Calculated properties

Task: estimate the r2SCAN+rVV10 result for KNaGe₂Br₆ (C2/c, No. 15).
Answer: ΔEf -1.1 eV per atom

Q: What does r2SCAN+rVV10 give for C₁₅H₁₂CdN₄O₄ (P-1, No. 2)?
A: The ΔEf is -0.3 eV per atom.

Task: estimate the r2SCAN+rVV10 result for Tl₂CeSbS₄ (Imma, No. 74).
Answer: ΔEf -1.0 eV per atom

Task: estimate the DFT (r2SCAN) result for Ca2Ir3In5 (Cmc21).
Answer: ΔEf -0.5 eV per atom

Q: What does r2SCAN+rVV10 give for RbSrTaS4 (P21/m)?
A: The ΔEf is -1.7 eV per atom.

Task: estimate the r2SCAN+rVV10 result for Li₂HgPdBr₆ (P1, No. 1).
Answer: ΔEf -0.9 eV per atom

Task: estimate the DFT (r2SCAN) result for Ba2Cu5Zn5 (Pmmm).
Answer: ΔEf -0.1 eV per atom

Task: estimate the DFT (r2SCAN) result for Ti₂MnIr₂AgAl₂ (P-4m2, No. 115).
Answer: ΔEf -0.7 eV per atom